Simulation summary

Task: estimate the PBEsol on r2SCAN+rVV10 geometries result for substitutional Al_Hf defect at the (100) 180° domain wall of Pca2_1 HfO₂ (defect of charge -1 at (0.5, 0, 0.5) in paraelectric parent coordinates, one per 51 Å² of wall, tetragonal pattern unreversed, polar layers unshifted, oxygen staying within its cation tetrahedron as the wall advances) (remark: not checked against measurements; the wall slides freely from some places; the fixed cell favours places midway through a step; depends on the cell's width; uncorrected for its images' field, which can attract the wall).
Answer: ΔE_barrier for the DW to pass the defect, overall, easier direction 0.747 eV and overall energy barrier for the domain wall to pass the defect, harder direction 0.750 eV